First-principles data

formula; functional; remark; result
free-standing 2H-MoS2 monolayer with an adsorbed W atom; rev-vdW-DF2; "the same atoms are lower as another defect; not checked against measurements"; neutral defect formation energy referenced to bcc W 5.66 eV
Hf-for-S substitution in a freestanding 2H-phase WS2 monolayer; r2SCAN+rVV10; "a lower bound, as the guest's own compounds aren't counted; not checked against measurements"; "neutral-state formation energy at W-rich chemical potentials, with hexagonal close-packed hafnium as the Hf source 2.11 eV; neutral-state formation energy at S-rich chemical potentials, with hexagonal close-packed hafnium as the Hf source 3.39 eV"
Re-for-W substitution in a freestanding 2H-phase WSe2 monolayer; HSE06 hybrid DFT; "a hybrid suits the metal reservoir poorly; not checked against measurements"; E_f(q = 0), μ_Re = μ(hcp Re), μ_W = μ(bcc W) 1.50 eV